Simulation summary

* ZrOTe (P4/nmm): Boltzmann equation in r²SCAN+rVV10 coherence fraction κ_C/(κ_P + κ_C) at 300 K from r2SCAN BTE calculations 1.00 %, κ_L anisotropy (max/min) at 300 K from the r²SCAN phonon BTE 6.50, lowest directional κ_L at 300 K (r2SCAN, phonon BTE) 2.09 W/m·K, average phonon broadening relative to mode frequency at 300 K from the BTE with the r2SCAN functional 1.70 %